Calculations on WSi2(101) on a MgCu2(111) substrate with r2SCAN+rVV10 yield a W_sep of 3.23 J m-2, a shortest interatomic distance across the interface of 2.19 Å and a contact potential difference Φ(WSi2) − Φ(MgCu2) of 0.67 eV.